First-principles data

orthorhombic AlB7N8 (Imm2, No. 44) by DFT (LDA) (remark: doubtful: it includes the strain energy of another functional's geometry) → formation energy -1.30 eV per atom
trigonal magnesium cadmium zinc oxide (MgCd3Zn2O6) (P3m1, No. 156) by DFT (PBE) → formation energy -1.38 eV per atom
orthorhombic Al2In2PSb3 (Pmm2, No. 25) by AM05 (remark: doubtful: it includes the strain energy of another functional's geometry) → formation energy -0.14 eV per atom
orthorhombic magnesium germanium diphosphide (Pna21, No. 33) by DFT (r2SCAN) → formation energy -0.40 eV per atom
orthorhombic Mn2SSe (C222, No. 21) by TPSS (remark: doubtful: it includes the strain energy of another functional's geometry) → formation energy -0.56 eV per atom
orthorhombic zirconium titanium nitride (ZrTi3N4) (Imma, No. 74) by DFT (LDA) (remark: doubtful: it includes the strain energy of another functional's geometry) → formation energy -2.13 eV per atom
RuCo2Si6 (P-3m1) by DFT (PBEsol) → formation energy -0.50 eV per atom
TaSi2 (Fddd) by SCAN (remark: doubtful: it includes the strain energy of another functional's geometry) → formation energy -0.38 eV per atom; vs lab value: TaSi2 (P6222): formation enthalpy = -27.9 kcal/mol, or -0.403 eV/atom (298 K)
trigonal vanadium tin hafnium selenide (VSnHfSe6) (P3m1, No. 156) by DFT (r2SCAN) (remark: doubtful: it includes the strain energy of another functional's geometry) → formation energy -0.89 eV per atom
vacancy-ordered double perovskite rubidium hexachlorotitanate(IV) by PET-MAD-S 1.6 (machine-learned potential) → formation energy -2.13 eV per atom; vs lab value: formation enthalpy = -1767 kJ/mol
monoclinic tungsten molybdenum carbide (W4MoC5) (Cm, No. 8) by DFT (r2SCAN) → formation energy -0.22 eV per atom
Co2PtNi (Pmmm) by PET-OMat-S (machine-learned potential) → formation energy -0.05 eV per atom